Computed values

Task: estimate the r2SCAN result for the (310) surface of tetragonal La5As4H in I4/m.
Answer: work function 2.8 eV